Simulation summary

CeMg2Si2-type Pd<sub>2</sub>BaAs<sub>2</sub> was studied in r2SCAN+rVV10, where its bulk modulus equals 62 GPa. Sc2(SeO3)3 (P63/m) was studied in r2SCAN+rVV10, where its bulk modulus equals 26 GPa. Cu<sub>3</sub>Y (Cmcm) was studied in r2SCAN, where its bulk modulus equals 102 GPa. AlFe<sub>5</sub>Mn<sub>2</sub> (I4/mmm) was studied in r2SCAN, where its bulk modulus equals 143 GPa. Within r2SCAN, SnSrP (P4/nmm) is found to have a bulk modulus of 45 GPa. Y3NiSn3 (C2/m) was studied in r2SCAN+rVV10, where its bulk modulus equals 81 GPa. Within r2SCAN, Ni7Si (Fm-3m) is found to have a bulk modulus of 224 GPa. IrFeO<sub>4</sub> (I4<sub>1</sub>md) was studied in r2SCAN+U, where its bulk modulus equals 226 GPa.